Calculated properties

At the Meep, on r2SCAN+U level, Bi5Fe2O12 (#12) shows an extinction ratio of the wire grid at 365 nm of 7.3 dB and a wire-grid polarizer transmittance at 365 nm of 81 %.
According to Meep, on r2SCAN, FeGa2Mn (#139) has an extinction ratio of the wire grid at 365 nm of 39.1 dB and a wire-grid polarizer transmittance at 365 nm of 64 %.
At the Meep, on r2SCAN level, Tm5Sb2 (Cmcm) shows an extinction ratio of the wire grid at 365 nm of 25.6 dB and a wire-grid polarizer transmittance at 365 nm of 66 %.
According to Meep, on r2SCAN, Nb5O17Sr5 (#58) has an extinction ratio of the wire grid at 365 nm of 0.4 dB and a wire-grid polarizer transmittance at 365 nm of 96 %.
At the Meep, on r2SCAN level, Se4SnY5 (#87) shows an extinction ratio of the wire grid at 365 nm of 14.6 dB and a wire-grid polarizer transmittance at 365 nm of 65 %.
At the Meep, on r2SCAN level, AcMn2O6 (#162) shows an extinction ratio of the wire grid at 365 nm of 10.4 dB and a wire-grid polarizer transmittance at 365 nm of 80 %.
At the an index that was given by hand level, CuHf3Si3 (#12) (gap: HSE06, wavelength: 365, period: 100, width: 30, height: 150) (remark: with an index that was given by hand) shows an extinction ratio of the wire grid at 365 nm of 29.0 dB, a film refractive index at 365 nm of 2.27 and an imaginary refractive index k of the film at 365 nm of 2.86.
According to Meep, on r2SCAN, Bi2Er5 (#63) has an extinction ratio of the wire grid at 365 nm of 29.8 dB and a wire-grid polarizer transmittance at 365 nm of 65 %.
At the Meep, on r2SCAN level, Co3Ni2Y (#191) shows an extinction ratio of the wire grid at 365 nm of 25.2 dB and a wire-grid polarizer transmittance at 365 nm of 68 %.
According to Meep, on r2SCAN, ScSn2 (#141) has an extinction ratio of the wire grid at 365 nm of 31.5 dB and a wire-grid polarizer transmittance at 365 nm of 68 %.
According to Meep, on r2SCAN with the gap of VASP's G₀W₀@r2SCAN, AgF6Sn (#2) (gap: G0W0, wavelength: 365, period: 100, width: 30, height: 150) has an extinction ratio of the wire grid at 365 nm of 0.0 dB and a wire-grid polarizer transmittance at 365 nm of 96 %.
According to Meep, on r2SCAN, Cu3AsSeS3 (Cm) has an extinction ratio of the wire grid at 365 nm of 20.8 dB and a wire-grid polarizer transmittance at 365 nm of 67 %.